C1 Co2 S1 (Pmn2_1) | DFT (r2SCAN) | density of states within about 0.2 eV of the Fermi energy: 0.724 states/eV per atom